Calculations on HF + Ge(GeH<sub>3</sub>)<sub>2</sub>(OGeH<sub>3</sub>)<sub>2</sub> → GeF(GeH<sub>3</sub>)(OGeH<sub>3</sub>)<sub>2</sub> + GeH<sub>4</sub> (in water) (undissociated solutes at 1 mol L⁻¹ in pure water, no explicit solvent molecules) with ωB97M-V/C-PCM//B3LYP-D4 (remark: checked against only a few measurements) yield a Gibbs free energy of reaction at 25 °C of -55.4 kJ/mol.